Simulation summary

We ran DFT-r2SCAN on an Ag-for-In substitution in bixbyite In2O3 [Ia-3] (In site (6 × O, 2.13–2.23 Å), q = 0) (remark: such values missed their lab check, which had only other elements) and found that its initial-state In 3d binding-energy shift from the perfect crystal (mean over 2 atoms 3.3 Å from the defect's centre) is 0.13 eV, its initial-state In 3d binding-energy shift from the perfect crystal (mean over 2 atoms 3.4 Å from the defect's centre) is -0.11 eV, its initial-state In 3d binding-energy shift from the perfect crystal (mean over 2 atoms 3.5 Å from the defect's centre) is -0.15 eV, its initial-state In 3d binding-energy shift from the perfect crystal (mean over 2 atoms 3.7 Å from the defect's centre) is 0.10 eV, its initial-state In 3d binding-energy shift from the perfect crystal (one atom 3.8 Å from the defect's centre) is 0.08 eV and its initial-state In 3d binding-energy shift from the perfect crystal (mean over 2 atoms 3.9 Å from the defect's centre) is -0.19 eV.